crystal; case; functional; remark; indium-115 quadrupolar coupling C_Q [MHz]; quadrupolar asymmetry
low-density amorphous InGaZnO₄ (4.75 g/cm³); "In atom (bonded to 5 O; 3.95 Å from the defect) at an O vacancy (charge 0; the missing O was bonded to 1 In, 1 Ga and 1 Zn; nearest metals In at 1.7 Å, Ga at 1.7 Å, Zn at 2.4 Å, Ga at 3.0 Å and Zn at 3.7 Å)"; r2SCAN; "such values missed their lab check, which had only other elements; a learned potential made the glass"; 352; 0.12